Calculated properties

Compound & Symmetry & Method & Average volume per atom [A^3/atom] \\
\hline
NaCuHfS3 & Cmcm & r2SCAN+rVV10 & 18.9 \\